First-principles data

Na₄Ag₄SeSTe₂ [I4mm] by r²SCAN (remark: doubtful: it includes the strain energy of another functional's geometry) => energy relative to the composition-weighted average of Na₂Ag₂SeTe and Na₂Ag₂STe in their P4mm forms 0.589 meV/atom